1. hydroxylated m-HfO2(-111) with 2.3 terminal OH, 2.3 bridging OH and 2.3 H2O per nm², surface Hf atom (bonded to 6 O; 2.3 Å below the adsorbate-free surface's top heavy atom) beside intact adsorbed Hf(NEtMe)4, coverage 0.76 per nm²: PBEsol ΔSCF on r2SCAN+rVV10 geometries (remark: its lab check passed, but had no case like this; at best metastable, as a reacted form is lower; a bond of the surface opens; less sure for a transition metal in a compound) Hf 4f7/2 relative binding energy (substrate line set to zero) 0.03 eV
2. amorphous SiO2 with 2.1 OSiMe3 and 2.1 OH per nm², Hf atom (in C4H13HfO4; bonded to 4 O, and to 2 O of the surface) of reacted Hf(OMe)4 (turned into C4H13HfO4 (with H from the slab, on O)), coverage 0.69 per nm²: PBEsol ΔSCF on r2SCAN+rVV10 geometries (remark: not checked against measurements; one small patch, and a learned potential made the glass; the surface is metastable, as it has a lower form; other products may be lower; less sure for a transition metal in a compound) core-level Hf 4f7/2 binding-energy shift relative to Hf bonded to 4 O in gaseous Hf(OMe)4 -0.78 eV
3. bare anatase TiO2(101), Hf atom (in C4H12HfN2; bonded to 2 N, and to 4 O of the surface) of the adsorbed product of the step Hf(NMe2)3* → Hf(NMe2)2* + NMe2* (earlier: Hf(NMe2)4 dissociates at its bond to NMe2), coverage 0.86 per nm²: PBEsol ΔSCF on r2SCAN+rVV10 geometries (remark: not checked against measurements; the product may have lower forms; less sure for a transition metal in a compound) BE(Hf 4f7/2) − BE(Hf 4f7/2, Hf bonded to 4 N in gaseous Hf(NMe2)4) 1.34 eV